Q: What does HSE06 give for LaRh$_{2}$O$_{6}$ [P-31m, no. 162]?
A: The net magnetization is 0.33 μB/atom.

Task: estimate the r2SCAN result for WCo$_{8}$ [I4/mmm, no. 139].
Answer: net magnetization 1.39 μB/atom

Task: estimate the r2SCAN result for Fe$_{7}$Mn [Pmmm, no. 47].
Answer: net magnetization 2.78 μB/atom

Task: estimate the HSE06 result for NiRh$_{7}$Pd$_{2}$ [C2, no. 5] (+1.6% biaxial strain in the (001) plane).
Answer: net magnetization 1.15 μB/atom

Task: estimate the LDA result for Ti$_{2}$CoAl$_{2}$ [R3m, no. 160].
Answer: net magnetization 0.03 μB/atom

Task: estimate the HISS result for MnCoFe$_{6}$Pt$_{2}$Ni$_{6}$ [Cm, no. 8].
Answer: net magnetization 1.92 μB/atom

Q: What does PBEsol give for Mn2SnPb3 [Fmm2] (+2.4% biaxial strain in the (001) plane)?
A: The net magnetization is 1.06 μB/atom.

Task: estimate the PBEsol result for ilmenite cobalt titanium trioxide (remark: not the ground state).
Answer: net magnetization 0.00 μB/atom